{"compound": "C6H2CdN2O4", "space_group": "#14", "method": "r2SCAN+rVV10", "density of states effective mass for electrons [m₀]": 9.7, "effective density of states in the conduction band at room temperature [cm⁻³]": 7.6e+20, "E_CB2 − E_CB1 [eV]": 0.00, "effective mass of holes [m₀]": 2.9, "mdh* [m₀]": 2.7, "effective density of states in the valence band at room temperature [cm⁻³]": 1.1e+20}
{"compound": "Co2Ga3Hf", "space_group": "#191", "method": "r2SCAN", "computed VBM–CBM gap [eV]": 0.00}
{"compound": "WPt6Zn", "space_group": "P4/mmm", "method": "r2SCAN", "elastic shear modulus [GPa]": 99.1, "elastic modulus [GPa]": 264, "Poisson's ratio (μ)": 0.33, "mass density [g/cm³]": 19.6, "bulk modulus [GPa]": 259, "universal elastic anisotropy index": 0.35}
{"compound": "CoHfO6Sr2", "space_group": "#123", "method": "r2SCAN+U", "formation energy [eV atom⁻¹]": -2.77}
{"compound": "H4SiTe", "space_group": "#38", "method": "r2SCAN+rVV10", "electron m* (∥ a) [m₀]": 0.39, "me* along c [m₀]": 0.63, "b-axis electron effective mass [m₀]": 0.92}
{"compound": "Ra4Cu2Sc2O9", "space_group": "Fmmm", "method": "r2SCAN", "density of states effective mass for electrons [m₀]": 13, "effective density of states in the conduction band at room temperature [cm⁻³]": 1.2e+21, "energy of the next same-spin conduction band above the lowest conduction band [eV]": 0.00, "effective mass of holes [m₀]": 2.7, "mdh* [m₀]": 5.1, "effective density of states in the valence band at room temperature [cm⁻³]": 2.9e+20}
{"compound": "HfPd14Zn", "space_group": "#123", "method": "r2SCAN", "ρλ along the worst axis [×10⁻¹⁶ Ω m²]": 13.4}
{"compound": "Ca2Ir3O8", "space_group": "C2/m", "method": "r2SCAN", "splitting between the top valence band and the next same-spin band [eV]": 0.04}
{"compound": "AlEuSn", "space_group": "#194", "method": "r2SCAN", "modulus of the Eu atomic spin moment with SO coupling [Bohr magnetons]": 6.81, "net spin magnetisation including spin-orbit coupling [μB per formula unit]": 6.99}
{"compound": "La3Ni2Zn", "space_group": "#14", "method": "r2SCAN", "electric field gradient Vzz at Zn [×10²¹ V/m²]": 2.97, "ηQ(Zn)": 0.76, "modulus of the zinc nuclear quadrupole coupling e²Qq/h [MHz]": 8.76, "highest-frequency Zn NQR line [MHz]": 2.41}
{"compound": "BaCuF4", "space_group": "#140", "method": "r2SCAN", "magnetization M [μB per atom]": 0.00}
{"compound": "C8H16Cl2N2OPtS", "space_group": "#2", "method": "r2SCAN+rVV10", "formation energy [eV atom⁻¹]": -0.23}